At the LAK on r²SCAN geometries level, a Zn atom (bonded to 4 O; 3.54 Å from the defect) at an O vacancy holding two H (charge +2; as one H on metal and a hydroxyl; the missing O was bonded to 4 In; nearest metals In at 2.3 Å, In at 2.3 Å, In at 2.3 Å, In at 2.6 Å and Ga at 3.6 Å) in low-density a-InGaZnO4 model with ρ = 5.53 g·cm⁻³ (remark: such values missed their lab check; a learned potential made the glass) shows a quadrupole coupling C_Q of ⁶⁷Zn of 26.3 MHz.